Calculations on the hafnium–silicon complex (Hf_{Al}–Si_{Al}) in w-AlN (charge +1, spin 1/2, about C1 symmetry, nucleus: Al with 4 N at 1.86 to 1.94 Å, 2.94 Å from the atom with the most spin) with r2SCAN on HSE06 geometries (remark: sensitive to the k-mesh; the isotropic part lacks core polarization) yield a ²⁷Al Fermi contact coupling A_iso of -4.71 MHz and an axial part b of the aluminum-27 hyperfine interaction (A∥ = A_iso + 2b) of 3.05 MHz.
Calculations on an osmium-for-aluminum substitution in alpha-Al2O3 (charge 0, spin 1/2, about C3 symmetry, nucleus: Al with 6 O at 1.85 to 1.99 Å, 3.55 Å from the atom with the most spin, mean of 3 alike) with DD-PBE0 on HSE06 geometries (remark: the isotropic part lacks core polarization) yield a ²⁷Al Fermi contact coupling A_iso of 3.05 MHz and an axial part b of the aluminum-27 hyperfine interaction (A∥ = A_iso + 2b) of 0.68 MHz.